1. ordered ZrS0.5Se1.5 [Pmn21, no. 31]: r²SCAN+D3(BJ) effective mass of electrons 0.64 m₀
2. CsCaHF2 [P4/mmm]: r²SCAN unit cell dimension a 4.523 Å, unit-cell edge length c 4.560 Å